{"compound": "Cu2NiSn", "space_group": "No. 6", "method": "MACE-MPA-0 (machine-learned potential)", "lowest optical phonon at the zone centre (negative if imaginary) [cm⁻¹]": 86.60}
{"compound": "VSi5C6", "space_group": "P-4m2", "method": "PET-OMAD-S (machine-learned potential)", "lowest optical phonon at the zone centre (negative if imaginary) [cm⁻¹]": 145.9}
{"compound": "PdTe2", "space_group": "No. 205", "system": "at p = 1 GPa", "method": "DFT (PBEsol)", "lowest optical phonon at the zone centre (negative if imaginary) [cm⁻¹]": 52.95}
{"compound": "CuCdZn2O4", "space_group": "No. 6", "method": "MACE-MPA-0 (machine-learned potential)", "lowest optical phonon at the zone centre (negative if imaginary) [cm⁻¹]": 43.80}
{"compound": "TiAl", "space_group": "P-6m2", "system": "-2% biaxial strain in the (0001) plane", "method": "EAM (force field)", "lowest optical phonon at the zone centre (negative if imaginary) [cm⁻¹]": 100.3}
{"compound": "Na2Be2AsSb", "space_group": "P-6m2", "method": "DFT (LDA)", "remark": "doubtful", "lowest optical phonon at the zone centre (negative if imaginary) [cm⁻¹]": 64.70}
{"compound": "high quartz (SiO2)", "method": "DFT (PBE)", "lowest optical phonon at the zone centre (negative if imaginary) [cm⁻¹]": -56.74, "mean electronic relative permittivity": 2.354, "observed": "SiO2 (phase not stated): electronic permittivity 2.3 (from n squared)"}
{"compound": "CdO", "space_group": "No. 216", "system": "ε_biax = +1.5% in the (001) plane", "method": "WC", "lowest optical phonon at the zone centre (negative if imaginary) [cm⁻¹]": 316.5}
{"compound": "HfGe2SiO8", "space_group": "No. 47", "method": "DFT (PBE)", "lowest optical phonon at the zone centre (negative if imaginary) [cm⁻¹]": 88.80}
{"compound": "GaB3P4", "space_group": "No. 215", "method": "PET-MAD-S 1.6 (machine-learned potential)", "lowest optical phonon at the zone centre (negative if imaginary) [cm⁻¹]": 194.5}
{"compound": "CaSO4", "space_group": "No. 216", "method": "DFT (PBE)", "lowest optical phonon at the zone centre (negative if imaginary) [cm⁻¹]": 31.59}
{"compound": "ZrSn3S8", "space_group": "No. 166", "method": "DFT (PBEsol)", "lowest optical phonon at the zone centre (negative if imaginary) [cm⁻¹]": -26.24}
{"compound": "ordered Hf0.75Zr0.25N", "space_group": "No. 221", "method": "DFT (PBE)", "lowest optical phonon at the zone centre (negative if imaginary) [cm⁻¹]": 142.6}
{"compound": "K6NBr3", "space_group": "No. 225", "method": "DFT (PBEsol)", "lowest optical phonon at the zone centre (negative if imaginary) [cm⁻¹]": -57.18}
{"compound": "InSbSeTe2", "system": "two-dimensional (2D) nanosheet", "method": "DFT (PBE)", "lowest optical phonon at the zone centre (negative if imaginary) [cm⁻¹]": 21.18}
{"compound": "CuAu-ordered AlGaN2", "space_group": "P-4m2", "system": "+2% biaxial strain in the (001) plane, other dimensions held", "method": "r²SCAN+D3(BJ)", "lowest optical phonon at the zone centre (negative if imaginary) [cm⁻¹]": 263.8}
{"compound": "Au2InSb", "space_group": "P4/mmm", "method": "PET-OMat-S (machine-learned potential)", "remark": "doubtful: it relaxed to a cell whose proportions differ from the given one's by over 8%", "lowest optical phonon at the zone centre (negative if imaginary) [cm⁻¹]": -35.74}
{"compound": "La2CuTiSe6", "space_group": "No. 225", "method": "MACE-MPA-0 (machine-learned potential)", "lowest optical phonon at the zone centre (negative if imaginary) [cm⁻¹]": -99.66}
{"compound": "TiCo2", "space_group": "No. 227", "system": "same cell size and shape as ZrCo2", "method": "DFT (r2SCAN)", "remark": "doubtful", "lowest optical phonon at the zone centre (negative if imaginary) [cm⁻¹]": 112.4}
{"compound": "Ti3SiC4", "space_group": "No. 215", "method": "SevenNet-l3i5 (machine-learned potential)", "lowest optical phonon at the zone centre (negative if imaginary) [cm⁻¹]": 183.2}
{"compound": "SrPbZr2O6", "space_group": "No. 25", "method": "MACE-MPA-0 (machine-learned potential)", "lowest optical phonon at the zone centre (negative if imaginary) [cm⁻¹]": 50.29}
{"compound": "MoReS2Te2", "space_group": "No. 187", "method": "rev-vdW-DF2", "lowest optical phonon at the zone centre (negative if imaginary) [cm⁻¹]": 24.87}
{"compound": "Zn6SeS2Te3", "space_group": "No. 157", "method": "Stillinger-Weber (force field)", "lowest optical phonon at the zone centre (negative if imaginary) [cm⁻¹]": 80.90}
{"compound": "Hf3Ta2NbC6", "space_group": "No. 12", "method": "PET-MAD-S 1.6 (machine-learned potential)", "lowest optical phonon at the zone centre (negative if imaginary) [cm⁻¹]": 95.51}